Simulation summary

crystal & space group & case & theory & remark & result & experiment \\
\hline
Hf$_{4}$InGaN$_{2}$ & P$\bar{6}$m2, hexagonal & O$_{N}$, 1 in 8 & DFT-PBEsol & - & density of states within about 0.4 eV of the Fermi level 0.340 states/eV per atom & - \\
NbNiGe & I4/mmm, tetragonal & Sb$_{Ge}$, 1 in 10 & DFT-HSE06 & - & density of states within about 0.4 eV of the Fermi level 0.471 states/eV per atom & - \\
Pt$_{7}$Cu & Fm$\bar{3}$m, cubic & - & HSE12s & - & density of states within about 0.4 eV of the Fermi level 0.840 states/eV per atom & - \\
Pd$_{14}$ZnAs & Amm2, orthorhombic & Ag$_{Pd}$ (site 1 of 7), 1 in 28 & SCAN+rVV10 & - & density of states within about 0.4 eV of the Fermi level 1.000 states/eV per atom & - \\
Mo$_{3}$VS$_{6}$Se$_{2}$ & Cm, monoclinic & neutral vanadium-on-Mo antisite (next to 6 S), 24-atom cell & HSE06+D3(BJ) & - & density of states within about 0.4 eV of the Fermi level 0.122 states/eV per atom; spin polarisation near the Fermi level -49.34 %; net spin moment of the cell 2.939 μB; largest spin moment on one atom 1.075 μB & - \\
Hf$_{3}$O & P6$_{3}$22, hexagonal & - & DFT-HSE06 & - & density of states within about 0.4 eV of the Fermi level 0.396 states/eV per atom & - \\
TiAu9 & C2/m & Pd substituting for Au (site 2 of 5), 1 in 27 & GAM & - & density of states within about 0.4 eV of the Fermi level 0.485 states/eV per atom & - \\
MnAl & Pm-3m & - & BLYP & - & density of states within about 0.4 eV of the Fermi level 1.168 states/eV per atom; spin polarisation near the Fermi level -50.84 %; largest spin moment on one atom 2.038 μB & MnAl (τ, P4/mmm): ordered moment = 1.94 μB (for Mn) \\
YRuZn$_{2}$ & I4/mmm, tetragonal & - & WC & - & density of states within about 0.4 eV of the Fermi level 0.379 states/eV per atom & - \\
HfV$_{6}$P$_{4}$ & P$\bar{6}$m2, hexagonal & Va$_{V}$[0] (11-fold site), 33-atom cell & DFT-PBEsol & doubtful: the average over energy may be far from the value at the Fermi level itself, and can even change the other way & density of states within about 0.4 eV of the Fermi level 0.870 states/eV per atom & - \\
Y2RhSi3 & P63/mmc & Ca substituting for Y (next to 12 Si), 1 in 8 & OFR2 & - & density of states within about 0.4 eV of the Fermi level 0.329 states/eV per atom & - \\
PdAu2In & I-4m2 & neutral In vacancy, 32-atom cell & DFT-HSE06 & - & density of states within about 0.4 eV of the Fermi level 0.276 states/eV per atom & - \\
Y2Ir3Zn & R-3m & neutral Ir vacancy, 24-atom cell & DFT-HSE06 & - & density of states within about 0.4 eV of the Fermi level 0.474 states/eV per atom & - \\
CoPtNi$_{3}$ & I4mm, tetragonal & - & DFT-PBEsol & - & density of states within about 0.4 eV of the Fermi level 1.382 states/eV per atom; spin polarisation near the Fermi level -54.68 %; largest spin moment on one atom 1.781 μB & - \\
BaNi$_{4}$Ga$_{6}$ & P$\bar{6}$m2, hexagonal & H$_{i}$[0], 33-atom cell & DFT-r2SCAN & - & density of states within about 0.4 eV of the Fermi level 0.379 states/eV per atom & - \\
Mo$_{6}$BiSe$_{8}$ & R$\bar{3}$, rhombohedral & Ti$_{Mo}$, 1 in 12 & DFT-r2SCAN & doubtful: the cells may differ in a second way, such as a distortion that only some of them made, so their differences needn't come from the stated change & density of states within about 0.4 eV of the Fermi level 0.319 states/eV per atom & - \\